DFT results

| Formula | System | Method | Remark | Result |
|---|---|---|---|---|
| water-induced Si–O bond rupture in the HSQ model compound SiH(OH)2–OSiH3 in aqueous media | extra explicit H2O: 3, medium: pure water, mechanism: associative | ωB97M-V/SMD//B3LYP-D4 | this method missed its lab check | effective activation Gibbs energy at 25 °C (maximum rise above the lowest preceding minimum, reactants included) 82.9 kJ mol⁻¹; log10 of the pseudo-first-order Eyring rate constant per bond in s⁻¹ at 25 °C in pure water -1.7 |
| aqueous cleavage of the Si-N bond of SiF-NH at a corner of the cage Si4(NH)6, whose other corners bear H (a cluster model of silicon nitride) by acid hydrolysis with H3O⁺ | with 3 extra explicit water molecules and 1 M etchant, via an associative route | PBE0-D3(BJ)/SMD//B3LYP-D4 | this method missed its lab check; ωB97M-V's Si-N barriers are far below those from measured etch rates | effective activation Gibbs energy at 25 °C (maximum rise above the lowest preceding minimum, reactants included) 20.4 kJ mol⁻¹; log10 k (Eyring, per bond, k in s⁻¹, 25 °C, 1 M etchant) 9.2 |
| aqueous oxidation of the Si-H bond of Si(OH)-H on an edge of a ten-atom cage cut from silicon and capped with H, as on a (100) face (a cluster model of silicon) by peracetic acid | 3 extra explicit H2O, [etchant] = 1 M, one-step oxidation, not the lowest path found | LC-ωPBE-D3(BJ)/SMD//B3LYP-D4 | this method missed its lab check | effective activation Gibbs energy at 25 °C (maximum rise above the lowest preceding minimum, reactants included) 146.2 kJ mol⁻¹ |
| Sn–O bond cleavage in Sn(OH)3-OSn(OH)3 (SnO2 cluster model) by two HF molecules in aqueous solution | route starting with metal binding of the new group, in 1 M pre-associated etchant with 3 extra explicit solvent waters | LC-ωPBE-D3(BJ)/SMD//B3LYP-D4 | this method missed its lab check; the metal has fewer neighbors than in many solids, so may react far more easily than its film; the metal may hold too few waters; ωB97M-V's barriers on metals are below measured ones; forms with a further bridge, which can be much lower, were left out | effective activation Gibbs energy at 25 °C (maximum rise above the lowest preceding minimum, reactants included) 69.1 kJ mol⁻¹; log₁₀(k_TST/s⁻¹) per bond (25 °C, [preassociated etchant] = 1 M) 0.7 |
| Ge(SiH3)F2-H + HF (Ge-H cleavage in water, SiGe cluster model) | with 3 extra explicit water molecules and 1 M etchant, via an associative route | LC-ωPBE-D3(BJ)/SMD//B3LYP-D4 | this method missed its lab check; ωB97M-V's barriers for Ge and SiGe are far above those from measured etch rates | effective activation Gibbs energy at 25 °C (maximum rise above the lowest preceding minimum, reactants included) 126.6 kJ mol⁻¹; log10 k (Eyring, per bond, k in s⁻¹, 25 °C, 1 M etchant) -9.4 |
| the aqueous cleavage of the Ge-Ge bond of GeH(GeH3)(OH)-GeH3 (a cluster model of germanium) by HF | 3 further explicit waters, etchant at 1 mol/L, an alternative to the lowest path found, direct path with no adduct | ωB97M-V/SMD//B3LYP-D4 | this method missed its lab check; ωB97M-V's barriers for Ge and SiGe are far above those from measured etch rates | effective activation Gibbs energy at 25 °C (maximum rise above the lowest preceding minimum, reactants included) 137.2 kJ mol⁻¹ |
| aqueous cleavage of the Si-H bond of Si(BH3⁻)(SiH3)(OH)-H (a cluster model of silicon with boron) by HF | with 3 extra explicit water molecules and 1 M etchant, via an associative route | LC-ωPBE-D3(BJ)/SMD//B3LYP-D4 | this method missed its lab check | effective activation Gibbs energy at 25 °C (maximum rise above the lowest preceding minimum, reactants included) 110.9 kJ mol⁻¹; log10 k (Eyring, per bond, k in s⁻¹, 25 °C, 1 M etchant) -6.6 |
| breaking of the In-P bond in a cluster model of InP, InCl2(H2O)-PH2, on reaction with HF in the aqueous phase | 3 additional explicit waters, etchant concentration 1 mol L⁻¹, via initial coordination of the entering ligand to the metal, not the lowest route located | PBE0-D3(BJ)/SMD//B3LYP-D4 | this method missed its lab check; rough, as a constrained structure stands in for a saddle; the metal has fewer neighbors than in many solids, so may react far more easily than its film; the metal may hold too few waters; ωB97M-V's barriers on metals are below measured ones | effective activation Gibbs energy at 25 °C (maximum rise above the lowest preceding minimum, reactants included) 56.2 kJ mol⁻¹ |
| the aqueous cleavage of the Zn-O bond of Zn(OH)(H2O)2-OZn(OH)(H2O)2 (a cluster model of an oxide of In, Ga, Zn or Sn, such as IGZO or ITO) by oxalic acid | 3 further explicit waters, etchant at 1 mol/L, a path on which the metal first binds the new group | ωB97M-V/C-PCM//B3LYP-D4 | this method missed its lab check; the metal has fewer neighbors than in many solids, so may react far more easily than its film; the metal may hold too few waters; ωB97M-V's barriers on metals are below measured ones; forms with a further bridge, which can be much lower, were left out | effective activation Gibbs energy at 25 °C (maximum rise above the lowest preceding minimum, reactants included) 25.2 kJ mol⁻¹; log10 k (Eyring, per bond, k in s⁻¹, 25 °C, 1 M etchant) 8.4 |
| Si-N bond breaking by H2O (aqueous, Si3N4 cluster model Si(NH2)F2-NHSiH3) | associative mechanism in pure water, 3 extra explicit H2O, alternative to the lowest-energy path found | r2SCAN-D4/SMD//B3LYP-D4 | this method missed its lab check; the vibrations don't confirm a saddle; ωB97M-V's Si-N barriers are far below those from measured etch rates | effective activation Gibbs energy at 25 °C (maximum rise above the lowest preceding minimum, reactants included) 61.2 kJ mol⁻¹ |
| the aqueous cleavage of the Ga-N bond of GaCl2(H2O)-NH2 (a cluster model of GaN) by HBr | 3 further explicit waters, etchant at 1 mol/L, its parts already together, a path on which the metal first binds the new group | PBE0-D3(BJ)/SMD//B3LYP-D4 | this method missed its lab check; the metal has fewer neighbors than in many solids, so may react far more easily than its film; the metal may hold too few waters; ωB97M-V's barriers on metals are below measured ones | effective activation Gibbs energy at 25 °C (maximum rise above the lowest preceding minimum, reactants included) 52.7 kJ mol⁻¹; log₁₀(k_TST/s⁻¹) per bond (25 °C, [preassociated etchant] = 1 M) 3.6 |
| cleavage of the Ge–H bond in the Ge(SiH3)(OH)2–H cluster model of SiGe by HF2⁻ in aqueous solution | with 3 extra explicit water molecules and 1 M etchant, via an associative route | ωB97M-V/C-PCM//B3LYP-D4 | this method missed its lab check; ωB97M-V's barriers for Ge and SiGe are far above those from measured etch rates | effective activation Gibbs energy at 25 °C (maximum rise above the lowest preceding minimum, reactants included) 104.9 kJ mol⁻¹; log10 k (Eyring, per bond, k in s⁻¹, 25 °C, 1 M etchant) -5.6 |
| In–O bond cleavage by F⁻ in the indium silicate cluster model In(OH)2(H2O)-OSi(OH)3 in aqueous solution | 3 additional explicit waters, etchant concentration 1 mol L⁻¹, via initial coordination of the entering ligand to the metal, not the lowest route located | LC-ωPBE-D3(BJ)/SMD//B3LYP-D4 | this method missed its lab check; the metal has fewer neighbors than in many solids, so may react far more easily than its film; the metal may hold too few waters; ωB97M-V's barriers on metals are below measured ones; forms with a further bridge, which can be much lower, were left out | effective activation Gibbs energy at 25 °C (maximum rise above the lowest preceding minimum, reactants included) 33.0 kJ mol⁻¹ |
| neutral aqueous hydrolysis of Si(OSiH3)2F–OSiH3 (a cluster mimicking SiO2) at the Si–O bond | extra explicit H2O: 3, medium: pure water, mechanism: associative | PBE0-D3(BJ)/SMD//B3LYP-D4 | this method missed its lab check | effective activation Gibbs energy at 25 °C (maximum rise above the lowest preceding minimum, reactants included) 62.0 kJ mol⁻¹; log10 of the pseudo-first-order Eyring rate constant per bond in s⁻¹ at 25 °C in pure water 1.9 |
| hydrolysis of the Si-Si bond in Si(SiH3)2(OH)-SiH3 (a cluster model of silicon) in aqueous solution | 1 further explicit water, in pure water, direct path with no adduct | r2SCAN-D4/SMD//B3LYP-D4 | this method missed its lab check | effective activation Gibbs energy at 25 °C (maximum rise above the lowest preceding minimum, reactants included) 126.5 kJ mol⁻¹; log10 of the pseudo-first-order Eyring rate constant per bond in s⁻¹ at 25 °C in pure water -9.4 |
| B–O bond breaking by OH⁻(aq) in the BF2-OSi(OH)3 cluster model of borosilicate glass | 3 additional explicit water molecules, 1 M etchant, associative pathway, not the lowest path found | LC-ωPBE-D3(BJ)/SMD//B3LYP-D4 | this method missed its lab check; rough, as a constrained structure stands in for a saddle | effective activation Gibbs energy at 25 °C (maximum rise above the lowest preceding minimum, reactants included) 97.8 kJ mol⁻¹ |